DFT results

In3Te2 (R-3m), (01-15) surface / r²SCAN / E_ads(H) from r2SCAN: 0.414 eV / DFT-r2SCAN CO adsorption energy: -0.07 eV / r²SCAN adsorption energy difference ΔE_H − ΔE_CO: 0.48 eV
mullite-type Al5O6(BO3) / r2SCAN+rVV10 / E_f: -3.23 eV atom⁻¹
CaZr3N4 (I4/mmm) / r2SCAN+rVV10 / magnetic moment: 0.00 μB per atom
SrTi2As2O (P4/mmm), (0 0 1) surface plane / r²SCAN / E_vac − EF: 1.70 eV
CaNiAs (I41md) / r²SCAN / E_f: -0.90 eV atom⁻¹
Li2CaGeSe4 (I-42m) / r²SCAN / V/N: 23.1 A^3/atom
Ba2YFeO5 (P21/c) / r2SCAN+U / magnetic moment: 0.00 μB per atom
ZnIn2SnO6 (R3) / an optimally tuned hybrid with spin-orbit coupling / calculated band gap: 3.53 eV
InAsSe (P3m1), neutral Se vacancy / r²SCAN / vacancy-induced Δμ_tot: 0.00 μB
CsSnI3 (Pnma) / HSE / E_f: -1.03 eV atom⁻¹
Co3Ni4 (I4/mmm) / r²SCAN / shear modulus of elasticity: 104 GPa / Young's modulus (Y): 271 GPa
Cu3InO6 (C2/m) / r²SCAN / crystal density: 5.48 g/cc / formation energy ΔEcp relative to the most competing phases: 141 meV/atom / crystal binding energy relative to isolated atoms: 3.90 eV atom⁻¹